Computed values

Q: What does r²SCAN+rVV10 give for trimethylaluminium on clean Ag(111) (coverage 0.87 per nm², intact)?
A: The shortest bond from adsorbate Al to surface Ag is 2.92 Å, the largest change in Al-C bond length on adsorption is 0.036 Å and the largest change in C-H bond length on adsorption is 0.011 Å.